Zr6AlSb2 [P-62m] was studied in r²SCAN, where its average partial charge on zirconium by Bader partitioning equals 0.91 e, its average partial charge on aluminum by Bader partitioning equals -1.72 e and its average partial charge on antimony by Bader partitioning equals -1.88 e. C6H4ClIO [P2_1/c] was studied in r²SCAN+rVV10, where its average partial charge on carbon by Bader partitioning equals 0.06 e, its average partial charge on hydrogen by Bader partitioning equals 0.23 e, its average partial charge on oxygen by Bader partitioning equals -1.23 e, its average partial charge on iodine by Bader partitioning equals 0.18 e and its average partial charge on chlorine by Bader partitioning equals -0.23 e. C10H9F3N2O [P2_1] was studied in r²SCAN+rVV10, where its average partial charge on carbon by Bader partitioning equals 0.32 e, its average partial charge on hydrogen by Bader partitioning equals 0.18 e, its average partial charge on oxygen by Bader partitioning equals -1.18 e, its average partial charge on nitrogen by Bader partitioning equals -0.79 e and its average partial charge on fluorine by Bader partitioning equals -0.68 e. Within r²SCAN, Li3Y2NpSe6 [C2/m] is found to have an average partial charge on lithium by Bader partitioning of 0.91 e, an average partial charge on yttrium by Bader partitioning of 1.96 e, an average partial charge on neptunium by Bader partitioning of 1.79 e and an average partial charge on selenium by Bader partitioning of -1.41 e. Ba2InSbTe5 [Cmc2_1] was studied in r²SCAN+rVV10, where its average partial charge on barium by Bader partitioning equals 1.41 e, its average partial charge on indium by Bader partitioning equals 0.79 e, its average partial charge on antimony by Bader partitioning equals 0.68 e and its average partial charge on tellurium by Bader partitioning equals -0.86 e. Within r²SCAN, MnPdAuIn [F-43m] is found to have an average partial charge on manganese by Bader partitioning of 0.92 e, an average partial charge on palladium by Bader partitioning of -0.65 e, an average partial charge on gold by Bader partitioning of -0.95 e and an average partial charge on indium by Bader partitioning of 0.67 e. BaAu2Ga5 [Immm] was studied in r²SCAN, where its average partial charge on barium by Bader partitioning equals 1.29 e, its average partial charge on gold by Bader partitioning equals -1.09 e and its average partial charge on gallium by Bader partitioning equals 0.18 e. WNi12Ga3 [P4/mmm] was studied in r²SCAN, where its average partial charge on tungsten by Bader partitioning equals 0.87 e, its average partial charge on nickel by Bader partitioning equals -0.18 e and its average partial charge on gallium by Bader partitioning equals 0.44 e. Within r²SCAN, Y4GaSiN [Cmcm] is found to have an average partial charge on yttrium by Bader partitioning of 1.65 e, an average partial charge on gallium by Bader partitioning of -2.28 e, an average partial charge on silicon by Bader partitioning of -2.31 e and an average partial charge on nitrogen by Bader partitioning of -2.00 e. Within r²SCAN+rVV10, C14H20Cl2N2Na2O7S2 [C2] is found to have an average partial charge on chlorine by Bader partitioning of -0.05 e. Within r²SCAN, Zr3Zn2Ga [Cmmm] is found to have an average partial charge on zirconium by Bader partitioning of 1.04 e, an average partial charge on zinc by Bader partitioning of -0.94 e and an average partial charge on gallium by Bader partitioning of -1.24 e. Within r²SCAN, YMgZr2N [P4/mmm] is found to have an average partial charge on yttrium by Bader partitioning of 1.27 e, an average partial charge on magnesium by Bader partitioning of 1.12 e, an average partial charge on zirconium by Bader partitioning of -0.13 e and an average partial charge on nitrogen by Bader partitioning of -2.14 e. Within r²SCAN+rVV10, Tl2PtI4Br2 [C2/m] is found to have an average partial charge on thallium by Bader partitioning of 0.67 e, an average partial charge on platinum by Bader partitioning of 0.31 e, an average partial charge on iodine by Bader partitioning of -0.22 e and an average partial charge on bromine by Bader partitioning of -0.38 e. Within r²SCAN, BaZn2(BO3)2 [P-1] is found to have an average partial charge on barium by Bader partitioning of 1.67 e, an average partial charge on zinc by Bader partitioning of 1.34 e, an average partial charge on boron by Bader partitioning of 2.41 e and an average partial charge on oxygen by Bader partitioning of -1.53 e. ScRhAs [P-62m] was studied in r²SCAN, where its average partial charge on scandium by Bader partitioning equals 1.59 e, its average partial charge on rhodium by Bader partitioning equals -0.66 e and its average partial charge on arsenic by Bader partitioning equals -0.93 e. Within r²SCAN, Ca2RhAg [P4/mmm] is found to have an average partial charge on calcium by Bader partitioning of 1.30 e, an average partial charge on rhodium by Bader partitioning of -1.55 e and an average partial charge on silver by Bader partitioning of -1.06 e.